GGA-PBEsol gives MgCu2-type Zn₂Zr an electronic density of states near the Fermi level (within about 0.2 eV) of 1.232 states/eV per atom. revPBE predicts that B2 AlNi has an electronic density of states near the Fermi level (within about 0.2 eV) of 0.437 states/eV per atom and a ⟨v_F⟩ of 7.103 10⁵ m/s. GGA-PBE gives BiLa₂ [I4/mmm] (ε_biax = +1.5% in the (001) plane) an electronic density of states near the Fermi level (within about 0.2 eV) of 1.363 states/eV per atom. PW91 predicts that LaS [Fm3̄m] (in the YS lattice) has an electronic density of states near the Fermi level (within about 0.2 eV) of 0.452 states/eV per atom and a ⟨v_F⟩ of 8.423 10⁵ m/s. GGA-PBEsol predicts that rutile-type WO₂ has an electronic density of states near the Fermi level (within about 0.2 eV) of 0.248 states/eV per atom. r²SCAN gives Ru₂YSi₂ [I4/mmm] (at a pressure of 12 GPa) an electronic density of states near the Fermi level (within about 0.2 eV) of 0.441 states/eV per atom. GGA-PBE gives rock-salt AlAs [Fm3̄m] an electronic density of states near the Fermi level (within about 0.2 eV) of 0.418 states/eV per atom, a ⟨v_F⟩ of 7.398 10⁵ m/s, a Hill shear modulus of 33.66 GPa, a Young's modulus E in the Hill approximation of 88.91 GPa and a structural energy difference relative to the P63/mmc form of 31.74 meV per atom. In the lab, AlAs (F-43m) shows a shear modulus of 42.4 GPa and a Young's modulus of 116 GPa. GGA-PBE gives EuMg [Pm3̄m] (ε = -3% along [001], all other strain components zero) (remark: doubtful) an electronic density of states near the Fermi level (within about 0.2 eV) of 1.615 states/eV per atom and a spin polarisation of the electronic states near the Fermi level of 56.58 %.